At the ωB97M-V//ωB97X-D3(BJ) level, the gas-phase dissociation SnF4(py)⁺ (in loosely held pieces) → SnF3(py) + F⁺ (py: pyridine) (remark: not checked against measurements) shows a dissociation energy at 0 K of 12.03 eV.
At the ωB97M-V//ωB97X-D3(BJ) level, the gas-phase dissociation SbCl2(SMe)⁻ → SbCl2⁻ + SMe (remark: not checked against measurements; a ground state's spin is unsure) shows a dissociation energy at 0 K of 2.31 eV.
According to ωB97M-V//ωB97X-D3(BJ), the splitting of Ru(CO)2(N2)⁺ in vacuum into neutral Ru(CO)2 and the N2 cation (remark: not checked against measurements; unsure, as CCSD(T) disagrees) has a dissociation energy at 0 K of 9.71 eV.
At the ωB97M-V//ωB97X-D3(BJ) level, the MoCl3Br⁺ + Br dissociation pathway of isolated MoCl3Br2⁺ (remark: not checked against measurements; a ground state's spin is unsure) shows a dissociation energy at 0 K of 0.57 eV.
According to ωB97M-V//ωB97X-D3(BJ), MgCl(SH)⁻(g) → Mg(SH)(g) + Cl⁻(g) (remark: not checked against measurements) has a dissociation energy at 0 K of 2.12 eV.
According to ωB97M-V//ωB97X-D3(BJ), bond cleavage in gaseous BClI⁻ yielding BI⁻ and a neutral Cl atom (remark: not checked against measurements) has a dissociation energy at 0 K of 4.89 eV.
According to ωB97M-V//ωB97X-D3(BJ), bond cleavage in gaseous BrF2⁻ yielding BrF⁻ and a neutral F atom (remark: not checked against measurements) has a dissociation energy at 0 K of 3.43 eV.
At the ωB97M-V//ωB97X-D3(BJ) level, the splitting of the free GeO⁺ molecular ion into a singly charged germanium cation and a neutral oxygen atom (remark: not checked against measurements; unsure, as CCSD(T) disagrees) shows a dissociation energy at 0 K of 3.58 eV.
At the ωB97M-V//ωB97X-D3(BJ) level, MoF4(OH)⁻(g) → MoF4(g) + OH⁻(g) (remark: not checked against measurements) shows a dissociation energy at 0 K of 4.57 eV.
At the ωB97M-V//ωB97X-D3(BJ) level, the gas-phase dissociation AsO2H⁺ → As(O)H⁺ (rearranged) + O (remark: not checked against measurements; unsure, as CCSD(T) disagrees) shows a dissociation energy at 0 K of 0.16 eV.
According to ωB97M-V//ωB97X-D3(BJ), the gas-phase dissociation Ti(iPr)(OMe)3⁻ → Ti(iPr)(OMe)2 + OCH3⁻ (remark: not checked against measurements) has a dissociation energy at 0 K of 3.26 eV.
At the ωB97M-V//ωB97X-D3(BJ) level, the gas-phase dissociation TaOF⁺ → TaF + O⁺ (remark: not checked against measurements) shows a dissociation energy at 0 K of 13.23 eV.
At the ωB97M-V//ωB97X-D3(BJ) level, the gas-phase dissociation C2F5CH=CH2⁺ → CF3CF2CHCH + H⁺ (parent molecule: 3,3,4,4,4-pentafluoro-1-butene) (remark: not checked against measurements) shows a dissociation energy at 0 K of 7.43 eV.
According to ωB97M-V//ωB97X-D3(BJ), the gas-phase dissociation Cu(PMe3)⁺ → Cu + PMe3⁺ (remark: not checked against measurements) has a dissociation energy at 0 K of 3.55 eV.
At the ωB97M-V//ωB97X-D3(BJ) level, the gas-phase dissociation CF3CH=CF2⁺ → CF3CHCF + F⁺ (parent molecule: 1,1,3,3,3-pentafluoropropene) (remark: not checked against measurements) shows a dissociation energy at 0 K of 12.40 eV.
At the ωB97M-V//ωB97X-D3(BJ) level, formation of the Br⁺ fragment ion from gaseous SiHClBrI⁺ by neutral loss of SiHClI (remark: not checked against measurements) shows a dissociation energy at 0 K of 5.84 eV.
According to ωB97M-V//ωB97X-D3(BJ), the PtBr2⁺ + O dissociation pathway of isolated PtOBr2⁺ (remark: not checked against measurements; a ground state's spin is unsure) has a dissociation energy at 0 K of 2.87 eV.
At the ωB97M-V//ωB97X-D3(BJ) level, the gas-phase dissociation SiEt2Cl2⁻ → SiEt2Cl + Cl⁻ (remark: not checked against measurements; the ion is at best metastable) shows a dissociation energy at 0 K of 1.34 eV.
At the ωB97M-V//ωB97X-D3(BJ) level, OsO2Cl⁻(g) → OsO2(g) + Cl⁻(g) (remark: not checked against measurements) shows a dissociation energy at 0 K of 3.38 eV.
At the ωB97M-V//ωB97X-D3(BJ) level, the gas-phase dissociation Co(CO)(NO)(SMe2)⁻ → Co(NO)(SMe2)⁻ + CO (remark: not checked against measurements; spin-contaminated) shows a dissociation energy at 0 K of 1.78 eV.
According to ωB97M-V//ωB97X-D3(BJ), the gas-phase dissociation GeH2MeCl⁺ → GeHMeCl + H⁺ (remark: not checked against measurements) has a dissociation energy at 0 K of 6.74 eV.
At the ωB97M-V//ωB97X-D3(BJ) level, the gas-phase dissociation ReO3(OMe)⁻ → ReO2(OMe) + O⁻ (remark: not checked against measurements) shows a dissociation energy at 0 K of 5.71 eV.
At the ωB97M-V//ωB97X-D3(BJ) level, the gas-phase dissociation IrHCl⁺ → IrH + Cl⁺ (remark: not checked against measurements) shows a dissociation energy at 0 K of 7.33 eV.
According to ωB97M-V//ωB97X-D3(BJ), the SeI⁺ + I dissociation pathway of isolated SeI2⁺ (remark: not checked against measurements) has a dissociation energy at 0 K of 1.67 eV.
At the ωB97M-V//ωB97X-D3(BJ) level, the gas-phase dissociation MoHF4⁺ (rearranged) → MoF4⁺ + H (remark: not checked against measurements; spin-contaminated; lacks the spin-orbit correction) shows a dissociation energy at 0 K of 2.06 eV.
According to ωB97M-V//ωB97X-D3(BJ), the gas-phase dissociation Ge(OH)4⁻ → Ge(OH)3 + OH⁻ (remark: not checked against measurements) has a dissociation energy at 0 K of 2.72 eV.
At the ωB97M-V//ωB97X-D3(BJ) level, the gas-phase dissociation GaH(NEtMe)⁺ → Ga(NEtMe) + H⁺ (remark: not checked against measurements) shows a dissociation energy at 0 K of 8.46 eV.
At the ωB97M-V//ωB97X-D3(BJ) level, the gas-phase dissociation GeMe(CF3)⁺ → Ge(CF3) + CH3⁺ (remark: not checked against measurements) shows a dissociation energy at 0 K of 3.71 eV.
At the ωB97M-V//ωB97X-D3(BJ) level, the gas-phase dissociation Al(O)Me⁺ → AlMe⁺ + O (remark: not checked against measurements) shows a dissociation energy at 0 K of 3.71 eV.
At the ωB97M-V//ωB97X-D3(BJ) level, the gas-phase dissociation AlMe(OH2)⁺ → Al(OH2) + CH3⁺ (remark: not checked against measurements; a structure keeps a stray imaginary mode) shows a dissociation energy at 0 K of 6.24 eV.
According to ωB97M-V//ωB97X-D3(BJ), the gas-phase dissociation ScH(OMe)2⁺ → Sc(OMe)2 + H⁺ (remark: not checked against measurements) has a dissociation energy at 0 K of 7.87 eV.
According to ωB97M-V//ωB97X-D3(BJ), the gas-phase dissociation SiPhF3⁻ → SiPhF2 + F⁻ (remark: not checked against measurements; the ion is at best metastable; a dipole-bound anion wouldn't show in this basis) has a dissociation energy at 0 K of 3.65 eV.